1. La2Au3Al in Pmm2: r2SCAN meta-GGA modulus of rigidity (G) 25 GPa, elastic modulus (E) 67 GPa
2. Y4TaN5 in I4: r2SCAN meta-GGA modulus of rigidity (G) 130 GPa, elastic modulus (E) 309 GPa
3. Y2BeAlBO7 in P21: r2SCAN meta-GGA modulus of rigidity (G) 95 GPa, elastic modulus (E) 241 GPa
4. BaPt3O6 in Cmmm: r2SCAN meta-GGA modulus of rigidity (G) 55 GPa, elastic modulus (E) 151 GPa
5. BaSr3Ti2Ge2O12 in P4/mmm: r2SCAN meta-GGA modulus of rigidity (G) 125 GPa, elastic modulus (E) 307 GPa
6. Zr4GaC3 in P63/mmc: r2SCAN meta-GGA modulus of rigidity (G) 125 GPa, elastic modulus (E) 301 GPa
7. Cd4Ta3SbO14 in R-3m: r2SCAN meta-GGA modulus of rigidity (G) 95 GPa, elastic modulus (E) 242 GPa
8. Sr5O4 in R-3m: r2SCAN+rVV10 modulus of rigidity (G) 25 GPa, elastic modulus (E) 67 GPa
9. Sr2AlCrO5 in Ima2: r2SCAN meta-GGA modulus of rigidity (G) 75 GPa, elastic modulus (E) 189 GPa
10. GdO(OH) in P21/m: r2SCAN meta-GGA modulus of rigidity (G) 54 GPa, elastic modulus (E) 139 GPa
11. CsRh3O6 in Cm: r2SCAN meta-GGA modulus of rigidity (G) 22 GPa, elastic modulus (E) 60 GPa
12. Tl4PbU3O12 in Im-3m: r2SCAN meta-GGA modulus of rigidity (G) 43 GPa, elastic modulus (E) 114 GPa